With HISS, we obtain for near-interface C_O plus H in an a-HfO2/a-In3GaZn2O8 stack (6.4 Å from interface 2 on the amorphous In3GaZn2O8 side) (remark: one site in one model; a metastable level in HSE06; the passivant doesn't stay bonded at the defect; includes a wider rearrangement of the stack; the same calculation in HSE06 missed its lab check) a transition level above valence band of amorphous In3GaZn2O8 (+6/+5) of 1.51 eV.